First-principles data

ZnCdHfSnO6 in R3, rhombohedral by AM05 (remark: doubtful: it includes the strain energy of another functional's geometry) -> energy of mixing ΔE_mix (reference states: Zn2HfSnO6 and Cd2HfSnO6, both in space group R3) 14.62 meV atom⁻¹